Computed values

reduced-density amorphous InGaZnO₄ (ρ = 4.75 g cm⁻³), O atom (bonded to 2 In and 1 Ga; 3.16 Å from the defect) at an O vacancy (charge +2; the missing O was bonded to 3 In and 1 Ga; nearest metals In at 2.0 Å, Ga at 2.2 Å, In at 2.4 Å, In at 2.8 Å and Zn at 3.5 Å) | r2SCAN meta-GGA (remark: not checked against measurements; a learned potential made the glass; without the cell's charged background, about 0.2 eV higher per unit of positive charge; with the core hole its sign may differ) | initial-state O 1s core-level binding energy shift relative to the O average in the defect-free film -0.28 eV | initial-state ΔBE(O 1s) vs. the same atom without the defect -0.11 eV